Simulation summary

1. CuPt₇ (Fm3̄m): TASK (remark: not checked against measurements) total Fermi surface area, summed over both spins 60.6 Å⁻², average Fermi velocity 5.77 ×10⁵ m/s, g(E_F), electronic density of states per atom at the Fermi level 1.20 states/(eV atom)